| formula | space group | case | functional | remark | highest zone-center phonon [cm⁻¹] |
|---|---|---|---|---|---|
| Ir2InSn | No. 123 | - | GGA-PBEsol | without LO-TO splitting | 195 |
| AuSbAs2 | No. 122 | - | r²SCAN | without LO-TO splitting | 204 |
| In3As2 | R-3m | on the lattice of Sc3As2 | GGA-PBEsol | without LO-TO splitting | 167 |
| Sr4Sc4In3Ga | No. 107 | uniaxial [110] strain of -1% | PET-OMat-S (machine-learned potential) | without LO-TO splitting | 214 |